{"formula": "Bi16HfO40S7", "sg": "P1", "case": "(100) surface", "xc": "r²SCAN", "surface energy per unit area [J m-2]": 0.46}
{"formula": "wolframite-type magnesium molybdate", "sg": "P2/c", "case": "(110) surface", "xc": "r²SCAN", "surface energy per unit area [J m-2]": 0.70}
{"formula": "La3AuO", "sg": "Pnma", "case": "(301) surface", "xc": "r²SCAN", "surface energy per unit area [J m-2]": 0.95}
{"formula": "Al3BaSi", "sg": "I4mm", "case": "(112) surface", "xc": "GGA-PBEsol", "surface energy per unit area [J m-2]": 0.74}
{"formula": "Ag3NO3Se", "sg": "R3c", "case": "(10-11) surface", "xc": "r²SCAN", "surface energy per unit area [J m-2]": 0.50}
{"formula": "S2SeSnTl2", "sg": "C2/m", "case": "(40-1) surface", "xc": "r²SCAN", "surface energy per unit area [J m-2]": 0.16}
{"formula": "AgCu4Zr", "sg": "F-43m", "case": "(110) surface", "xc": "r2SCAN+rVV10", "surface energy per unit area [J m-2]": 2.19}
{"formula": "BGe2Sb", "sg": "I-42d", "case": "(112) surface", "xc": "r²SCAN", "surface energy per unit area [J m-2]": 0.91}
{"formula": "Ni4ScSn", "sg": "F-43m", "case": "(211) surface, non-spin-polarized", "xc": "r²SCAN", "surface energy per unit area [J m-2]": 1.82}
{"formula": "BaCu2Se2", "sg": "I4/mmm", "case": "(102) surface", "xc": "r²SCAN", "surface energy per unit area [J m-2]": 0.41}
{"formula": "Th4Si3S", "sg": "I4/mmm", "case": "(100) surface", "xc": "r²SCAN", "surface energy per unit area [J m-2]": 0.92}
{"formula": "BaCd11", "sg": "I4_1/amd", "case": "(411) surface", "xc": "r²SCAN", "surface energy per unit area [J m-2]": 0.74}
{"formula": "CoFe14Ge", "sg": "Cmmm", "case": "(001) surface", "xc": "r²SCAN", "surface energy per unit area [J m-2]": 2.21}
{"formula": "L12 LuPt3", "case": "(110) surface", "xc": "r²SCAN", "surface energy per unit area [J m-2]": 2.04}
{"formula": "Pd6S", "sg": "P2_1/c", "case": "(010) surface", "xc": "r²SCAN", "surface energy per unit area [J m-2]": 1.01}
{"formula": "dizirconium silicide (Zr2Si)", "sg": "I4/mcm", "case": "(112) surface", "xc": "GGA-PBEsol", "surface energy per unit area [J m-2]": 2.23}
{"formula": "C5Ga3Zr3", "sg": "P6_3/mmc", "case": "(0001) surface", "xc": "r²SCAN", "surface energy per unit area [J m-2]": 0.82}
{"formula": "KTe2F9", "sg": "P-1", "case": "(10-1) surface", "xc": "r2SCAN+rVV10", "surface energy per unit area [J m-2]": 0.28}
{"formula": "B3Pd7", "sg": "P6_3mc", "case": "(11-22) surface", "xc": "r²SCAN", "surface energy per unit area [J m-2]": 1.64}
{"formula": "InTa3", "sg": "Fm-3m", "case": "(100) surface", "xc": "r²SCAN", "surface energy per unit area [J m-2]": 2.16}
{"formula": "Ti3Zn3O", "sg": "Fd-3m", "case": "(100) surface", "xc": "r²SCAN", "surface energy per unit area [J m-2]": 2.00}
{"formula": "Al4CeCo", "sg": "Pmma", "case": "(001) surface", "xc": "r²SCAN", "surface energy per unit area [J m-2]": 1.24}
{"formula": "FeNi5", "sg": "C2/m", "case": "(310) surface", "xc": "r²SCAN", "surface energy per unit area [J m-2]": 2.16}
{"formula": "GaHf6N3", "sg": "P21/m", "case": "(100) surface", "xc": "r²SCAN", "surface energy per unit area [J m-2]": 1.82}
{"formula": "Al6Lu17O36Tc", "sg": "P1", "case": "(101) surface", "xc": "r²SCAN", "remark": "may be polar", "surface energy per unit area [J m-2]": 1.71}
{"formula": "S3Sb4", "sg": "R-3m", "case": "(11-26) surface", "xc": "r2SCAN+D4", "remark": "perhaps lowered by a distortion", "surface energy per unit area [J m-2]": 0.41}
{"formula": "MgBe15Sn16P32", "sg": "P-4", "case": "(110) surface", "xc": "r²SCAN", "surface energy per unit area [J m-2]": 0.97}
{"formula": "AgSnY", "sg": "P6_3mc", "case": "(0001) surface", "xc": "r2SCAN+rVV10", "surface energy per unit area [J m-2]": 1.43}
{"formula": "Rh5Ti3", "sg": "Pbam", "case": "(201) surface", "xc": "r²SCAN", "surface energy per unit area [J m-2]": 2.26}
{"formula": "MgIn2S4", "sg": "P4122", "case": "(210) surface", "xc": "r²SCAN", "surface energy per unit area [J m-2]": 0.58}
{"formula": "Co4Ge7Ti4", "sg": "I4/mmm", "case": "(310) surface, non-spin-polarized", "xc": "r²SCAN", "surface energy per unit area [J m-2]": 1.74}
{"formula": "CdCo3N", "sg": "Pm-3m", "case": "(111) surface", "xc": "r²SCAN", "surface energy per unit area [J m-2]": 1.54}